First-principles data

[r2SCAN meta-GGA] polar orthorhombic (Pca21) ZrO2, (101) film at +3% biaxial strain, uniform polarization reversal with the polar and spacer layers swapping roles (remark: the same calculation in r2SCAN+rVV10 missed its lab check; real films switch at far lower fields): intrinsic coercive field from the path's steepest slope (forward) = 4.9 MV/cm, intrinsic coercive field from the path's steepest slope (backward) = 4.9 MV/cm
[r2SCAN+rVV10] Pca2₁ HfO2 with 3.12% Y on cation sites and 1.56% H on anion sites, stress-free, one quasi-random Hf31YO63H cell, uniform polarization reversal through the tetragonal structure (remark: this method missed its lab check; real films switch at far lower fields): intrinsic coercive field from the path's steepest slope (forward) = 17.8 MV/cm, intrinsic coercive field from the path's steepest slope (backward) = 17.4 MV/cm
[r2SCAN+rVV10] polar Pca2₁ Hf0.5Zr0.5O2 containing Lu on 6.25% of cation sites together with compensating O-site vacancies on 1.56% of O sites, (001) film at +2% biaxial strain, one quasi-random Hf15Zr15Lu2O63 cell, uniform polarization reversal with oxygen crossing the cation planes, through Pbcm (remark: this method missed its lab check; real films switch at far lower fields): intrinsic coercive field from the path's steepest slope (forward) = 16.8 MV/cm, intrinsic coercive field from the path's steepest slope (backward) = 15.7 MV/cm
[DFT-LDA] Mg,Ta-codoped polar orthorhombic HfO2 (Pca2₁) with 6.25% Mg and 12.5% Ta on the cation sites, stress-free, one quasi-random Hf26Ta4Mg2O64 cell, uniform polarization reversal through the tetragonal structure (remark: the same calculation in r2SCAN+rVV10 missed its lab check; the tetragonal structure is distorted; real films switch at far lower fields): intrinsic coercive field from the path's steepest slope (forward) = 14.7 MV/cm, intrinsic coercive field from the path's steepest slope (backward) = 16.2 MV/cm
[r2SCAN meta-GGA] wurtzite ZnO with Na on 8.33% of the cation sites and Sc on 8.33% of the cation sites, stress-free, one quasi-random Zn40Na4Sc4O48 cell, uniform polarization reversal through the layered hexagonal structure (remark: the same calculation in r2SCAN+rVV10 missed its lab check; real films switch at far lower fields): intrinsic coercive field from the path's steepest slope (forward) = 11.2 MV/cm, intrinsic coercive field from the path's steepest slope (backward) = 9.0 MV/cm
[r2SCAN meta-GGA] polar Pca2₁ HfO2 containing La on 6.25% of cation sites together with compensating O-site vacancies on 1.56% of O sites, (001) film at -3% biaxial strain, one quasi-random Hf30La2O63 cell, uniform polarization reversal with oxygen crossing the cation planes, through Pbcm (remark: the same calculation in r2SCAN+rVV10 missed its lab check; real films switch at far lower fields): intrinsic coercive field from the path's steepest slope (forward) = 20.6 MV/cm, intrinsic coercive field from the path's steepest slope (backward) = 20.5 MV/cm
[r2SCAN meta-GGA] wurtzite-type AlN with magnesium substituted on 16.7% and tin on 16.7% of the cation sites, stress-free, one quasi-random Al32Mg8Sn8N48 cell, uniform polarization reversal through the layered hexagonal structure (remark: the same calculation in r2SCAN+rVV10 missed its lab check; real films switch at far lower fields): intrinsic coercive field from the path's steepest slope (forward) = 28.3 MV/cm, intrinsic coercive field from the path's steepest slope (backward) = 27.2 MV/cm
[DFT-LDA] wurtzite-type AlN with magnesium substituted on 16.7% and titanium on 16.7% of the cation sites, (0001) film at -2% biaxial strain, one quasi-random Al32Mg8Ti8N48 cell, uniform polarization reversal through the layered hexagonal structure (remark: the same calculation in r2SCAN+rVV10 missed its lab check; real films switch at far lower fields): intrinsic coercive field from the path's steepest slope (forward) = 33.4 MV/cm, intrinsic coercive field from the path's steepest slope (backward) = 32.5 MV/cm